Relaxed structures from a DFT study of these cases:
- interstitial Ar in Pt (Fm-3m); Ar takes a site of Pt and pushes that atom out
- a neutral Pt vacancy in Pt (Fm-3m)
- Ar trapped at a vacancy in Pt (Fm-3m)
- Ar migration by the interstitial mechanism in Pt (Fm-3m); at rest Ar takes a site of Pt and pushes that atom out

They can include metastable forms, forms that only their symmetry keeps from distorting, and reference structures, such as a clean host or a free molecule. Many lattices were held, and may come from another functional. Learned potentials proposed many of the starting structures, and made any amorphous part.

A supercell (1 Ar and 108 Pt atoms), relaxed in r2SCAN:
109
Lattice="0 0 11.8328 11.8328 0 0 0 11.8328 0" pbc="T T T"
Pt 7.927 0.001 0.002
Pt 11.832 0 0.001
Pt 5.927 1.93 -0.001
Pt 1.966 1.966 0.015
Pt 9.882 1.954 0
Pt 3.933 3.933 0.039
Pt 5.928 5.929 0.004
Pt 0 7.927 0.002
Pt 7.917 7.916 0.004
Pt 5.973 3.866 1.863
Pt 0 5.926 1.931
Pt 8.038 5.89 1.854
Pt 3.866 5.975 1.861
Pt 5.89 8.039 1.853
Pt 5.926 11.832 1.931
Pt 1.966 0.015 1.966
Pt 0.015 1.967 1.967
Pt 3.938 1.957 1.957
Pt 7.937 1.965 1.965
Pt 1.959 3.938 1.958
Pt 9.895 3.914 1.973
Pt 1.965 7.938 1.964
Pt 9.866 7.913 1.966
Pt 3.914 9.895 1.972
Pt 7.914 9.866 1.966
Pt 11.831 9.882 1.954
Pt 9.882 11.832 1.954
Pt 6.015 6.016 3.388
Pt 3.934 0.039 3.934
Pt 5.974 1.863 3.867
Pt 1.958 1.957 3.938
Pt 9.895 1.973 3.913
Pt 0.041 3.934 3.934
Pt 9.939 5.911 3.884
Pt 1.865 5.974 3.866
Pt 11.797 7.953 3.915
Pt 1.973 9.895 3.914
Pt 5.912 9.938 3.884
Pt 9.864 9.863 3.929
Pt 7.953 11.796 3.915
Pt 11.819 11.819 3.917
Ar 4.04 4.039 4.042
Pt 7.841 3.972 3.973
Pt 3.972 7.842 3.973
Pt 7.89 7.89 3.98
Pt 5.794 5.795 5.798
Pt 5.929 0.005 5.929
Pt -0.001 1.931 5.926
Pt 8.04 1.852 5.89
Pt 9.939 3.884 5.911
Pt 0.006 5.928 5.929
Pt 8.251 5.918 5.918
Pt 1.852 8.041 5.891
Pt 9.931 7.954 5.931
Pt 5.918 8.252 5.919
Pt 3.883 9.939 5.913
Pt 7.955 9.93 5.931
Pt 11.818 9.919 5.927
Pt 1.93 11.832 5.927
Pt 9.918 11.819 5.926
Pt 3.866 1.862 5.975
Pt 6.018 3.386 6.019
Pt 1.864 3.866 5.975
Pt 3.385 6.019 6.021
Pt 3.972 3.972 7.843
Pt 0 0.002 7.927
Pt 7.917 0.003 7.916
Pt 1.964 1.964 7.938
Pt 9.867 1.965 7.914
Pt 7.892 3.98 7.892
Pt 0.003 7.917 7.917
Pt 3.98 7.893 7.893
Pt 7.857 7.856 7.857
Pt 1.964 9.868 7.915
Pt 9.862 9.862 7.915
Pt 5.891 1.851 8.041
Pt 11.797 3.915 7.953
Pt 1.851 5.891 8.042
Pt 9.931 5.931 7.955
Pt 5.932 9.931 7.955
Pt 3.915 11.796 7.954
Pt 5.919 5.919 8.254
Pt 1.952 -0.001 9.882
Pt 3.914 1.972 9.895
Pt 7.915 1.965 9.867
Pt 11.831 1.954 9.882
Pt 1.972 3.913 9.895
Pt 5.912 3.883 9.939
Pt 9.864 3.929 9.864
Pt 3.882 5.913 9.939
Pt 7.956 5.931 9.932
Pt 11.817 5.927 9.919
Pt 1.963 7.916 9.867
Pt 9.862 7.915 9.863
Pt 5.932 7.956 9.932
Pt 3.929 9.865 9.864
Pt 7.917 9.862 9.863
Pt 11.827 9.871 9.871
Pt 5.928 11.818 9.919
Pt 9.87 11.829 9.871
Pt 7.953 3.915 11.797
Pt 11.819 3.917 11.82
Pt 1.93 5.927 11.831
Pt 9.918 5.927 11.82
Pt 3.914 7.955 11.796
Pt 1.952 9.883 11.832
Pt 5.928 9.918 11.819
Pt 9.87 9.87 11.83
Pt 3.918 11.819 11.819

A supercell (1 Ar and 107 Pt atoms), relaxed in r2SCAN:
108
Lattice="0 0 11.8328 11.8328 0 0 0 11.8328 0" pbc="T T T"
Pt 9.819 2.012 -0.001
Pt -0.001 3.92 -0.001
Pt 7.858 3.973 -0.001
Pt 9.862 5.915 -0.001
Pt -0.001 7.91 -0.001
Pt 7.858 7.857 -0.001
Pt 9.819 9.818 -0.001
Ar 0.006 11.831 0.007
Pt 7.911 11.831 -0.001
Pt -0.001 2.014 2.015
Pt 3.95 1.975 1.974
Pt 7.881 1.974 1.975
Pt 1.975 3.95 1.975
Pt 5.916 3.943 1.98
Pt 9.856 3.95 1.975
Pt -0.001 5.915 1.97
Pt 3.944 5.915 1.98
Pt 7.888 5.915 1.98
Pt 1.975 7.88 1.975
Pt 5.916 7.887 1.98
Pt 9.856 7.88 1.975
Pt 11.831 9.815 2.015
Pt 3.951 9.855 1.975
Pt 7.881 9.855 1.975
Pt 2.015 11.831 2.016
Pt 5.916 11.831 1.969
Pt 9.817 11.831 2.014
Pt 5.916 1.981 3.943
Pt 3.946 3.945 3.945
Pt 7.886 3.945 3.945
Pt 1.982 5.915 3.943
Pt 5.916 5.915 3.946
Pt 9.85 5.915 3.943
Pt 3.946 7.885 3.945
Pt 7.886 7.885 3.945
Pt 5.916 9.849 3.943
Pt -0.001 11.831 3.921
Pt 7.857 -0.001 3.974
Pt 1.975 1.975 3.951
Pt 9.856 1.975 3.951
Pt -0.001 3.974 3.974
Pt -0.001 7.856 3.974
Pt 1.976 9.855 3.951
Pt 9.856 9.855 3.951
Pt 3.974 11.832 3.974
Pt 9.862 -0.001 5.916
Pt -0.001 1.97 5.915
Pt 3.944 1.981 5.915
Pt 7.888 1.981 5.916
Pt 1.982 3.943 5.915
Pt 5.916 3.947 5.916
Pt 9.85 3.943 5.915
Pt -0.001 5.915 5.915
Pt 3.949 5.915 5.916
Pt 7.884 5.915 5.916
Pt 1.982 7.887 5.916
Pt 5.916 7.883 5.916
Pt 9.85 7.887 5.916
Pt 3.944 9.849 5.915
Pt 7.888 9.85 5.916
Pt 0 9.861 5.915
Pt 1.97 11.831 5.915
Pt 5.916 11.831 5.915
Pt 3.975 -0.001 7.857
Pt 7.858 -0.001 7.858
Pt 1.975 1.975 7.88
Pt 5.916 1.981 7.888
Pt 9.857 1.975 7.881
Pt 3.946 3.945 7.886
Pt 7.886 3.945 7.886
Pt -0.001 3.974 7.857
Pt 1.982 5.915 7.887
Pt 5.916 5.915 7.885
Pt 9.85 5.915 7.888
Pt 0 7.857 7.857
Pt 3.946 7.885 7.886
Pt 7.887 7.886 7.887
Pt 5.916 9.85 7.888
Pt 1.976 9.855 7.88
Pt 9.857 9.856 7.881
Pt 0 11.832 7.909
Pt -0.001 2.012 9.817
Pt 0 9.818 9.818
Pt 2.014 11.832 9.816
Pt 9.82 11.832 9.819
Pt 3.951 1.975 9.855
Pt 7.882 1.974 9.857
Pt 1.975 3.95 9.855
Pt 5.916 3.943 9.851
Pt 9.857 3.95 9.856
Pt -0.001 5.915 9.861
Pt 3.944 5.915 9.85
Pt 7.888 5.915 9.851
Pt 1.975 7.88 9.855
Pt 5.916 7.888 9.85
Pt 9.857 7.881 9.856
Pt 3.95 9.856 9.855
Pt 7.882 9.856 9.856
Pt 5.916 11.832 9.861
Pt 2.014 2.014 11.831
Pt 5.916 1.968 11.832
Pt 3.974 3.973 11.832
Pt 1.97 5.915 11.832
Pt 5.916 5.915 11.832
Pt 3.974 7.857 11.831
Pt 2.014 9.816 11.831
Pt 5.916 9.861 11.832
Pt 3.92 11.831 11.831
